[DFT (r2SCAN)] Fe2Co4Ge2C (#139): EFG V_zz (Ge) = 0.76 ×10²¹ V/m², EFG asymmetry parameter η at the Ge site = 0.00, unsigned quadrupole coupling constant (QCC) of Ge = 3.61 MHz, highest Ge NQR frequency = 0.602 MHz, EFG V_zz (C) = -0.33 ×10²¹ V/m², EFG asymmetry parameter η at the C site = 0.00
[DFT (r2SCAN)] strontium tin nitride SrSnN2 (#122), 119Sn Mössbauer spectrum: Sn isomer shift relative to CaSnO3 or SnO2 = 0.94 mm/s, quadrupole splitting (QS) at the Sn site = -0.70 mm/s, EFG V_zz (Sn) = 8.43 ×10²¹ V/m², EFG asymmetry parameter η at the Sn site = 0.00
[DFT (r2SCAN)] tetragonal Mn2B (#140): ħω_p (intraband, unscreened) = 2.13 eV, lowest volume plasmon energy E_p = 23.32 eV, solar absorptivity of the opaque material = 43 %, luminous transmittance T_lum for a 10 nm thin film = 16 %, mean imaginary part of the interband dielectric function from 800 to 2500 nm = 40
[DFT (r2SCAN)] palladium tin phosphide Pd21Sn2P6 (#225): average volume per atom = 15.1 A^3/atom